Computed values

Within DFT-HSE06, neutral V_Y (11-fold site) in Ru1 Sb2 Y6 (space group P-62m) (27-atom simulation cell) is found to have a DOS near E_F (about ±0.4 eV) of 0.661 states/eV per atom.
a (010)-oriented Ba3 Ir1 O6 surface (space group C2/m) (film thickness 9.0 Å) was studied in DFT-r2SCAN (remark: not the ground state), where its average nearest-neighbor distance equals 2.136 Å and its shortest interatomic contact equals 1.860 Å.
Hg3 S1 Te2 (space group I-4m2) was studied in DFT-PBEsol, where its E_form equals -0.13 eV atom⁻¹.
Al3 Sr2 Zn1 (space group Cm) was studied in r2SCAN+D3(BJ), where its E_form equals -0.29 eV atom⁻¹.